Calculated properties

At the DFT-r2SCAN level, monoclinic Ag3P7Sn (space group P2_1/m, no. 11) shows a calculated bandgap energy of 0.7 eV.

At the DFT-HSE06 level, tetragonal AlCuSe4Zn2 (space group I-4, no. 82) shows a calculated bandgap energy of 2.2 eV.

According to G0W0 with spin-orbit coupling, rhombohedral Al3CdSb3Te (space group R3m, no. 160) has a calculated bandgap energy of 1.9 eV.

According to DFT-r2SCAN, rhombohedral NiF3 (nickel trifluoride) (space group R-3, no. 148) has a calculated bandgap energy of 0.8 eV.

At the DFT-r2SCAN level, monoclinic Mn2Ta (space group Cm, no. 8) (no spin) shows a calculated bandgap energy of 0.0 eV.

At the DFT-HSE06 level, KIn5S8 (space group C2/m) shows a calculated bandgap energy of 2.4 eV.

According to DFT-r2SCAN, cubic Ga4Gd6HNi12 (space group Im-3m, no. 229) has a calculated bandgap energy of 0.0 eV.

According to DFT-HSE06, rhombohedral B4BiO12Sc3 (space group R32, no. 155) has a calculated bandgap energy of 5.2 eV.

At the DD-r²SCANH with spin-orbit coupling level, Ga2Si3O9 (space group P63/mcm) shows a calculated bandgap energy of 5.7 eV.

At the DD-RSH-CAM level, cubic Er2Ge2O7 (erbium pyrogermanate) (space group Fd-3m, no. 227) (remark: 4f levels left out) shows a calculated bandgap energy of 6.8 eV.

At the DFT-HSE06 level, cubic CuIn5S4Se4 (space group F-43m, no. 216) shows a calculated bandgap energy of 0.2 eV. As measured, CuIn5S4Se4 (phase not stated) has a band gap of 1.3 eV (film, spray-pyrolysed).

According to r²SCANh, Y6Bi17CrO36 (space group P1) has a calculated bandgap energy of 3.1 eV.

According to DFT-HSE06, Cu2Ga2TeS3 (space group C2) has a calculated bandgap energy of 1.8 eV.

At the DFT-HSE06 level, rhombohedral AlSSi (space group R-3m, no. 166) shows a calculated bandgap energy of 1.5 eV.

According to r²SCAN+U, trigonal BaCoLa8O26Si6 (space group P3, no. 143) has a calculated bandgap energy of 4.0 eV.

At the DFT-r2SCAN level, NbGe32Si31 (space group P-43m) shows a calculated bandgap energy of 0.2 eV.

At the DFT-HSE06 level, trigonal LiSScSe (space group P3m1, no. 156) shows a calculated bandgap energy of 2.6 eV.

According to DFT-r2SCAN, cubic AlCa48Ge7O64 (space group Fm-3m, no. 225) has a calculated bandgap energy of 0.0 eV.

According to DFT-HSE06, cubic As3In4N (space group P-43m, no. 215) has a calculated bandgap energy of 0.0 eV.

At the r²SCANh level, perovskite calcium zirconium sulfide shows a calculated bandgap energy of 2.1 eV.

At the DFT-r2SCAN level, Pd3Sb2P (space group Cmc21) shows a calculated bandgap energy of 0.0 eV.

According to r²SCAN+rVV10, rhombohedral CsS2Y (space group R-3m, no. 166) has a calculated bandgap energy of 2.5 eV.

At the DFT-HSE06 level, monoclinic BaHf4N6 (space group C2/m, no. 12) shows a calculated bandgap energy of 2.3 eV.

According to DFT-HSE06, Sn2MoO6 (space group P42/mnm) has a calculated bandgap energy of 1.9 eV.